First-principles data

NaCl-type mercury sulfide | r²SCAN | bulk modulus: 78 GPa [expt.: HgS (phase not stated): bulk modulus 68.6 GPa]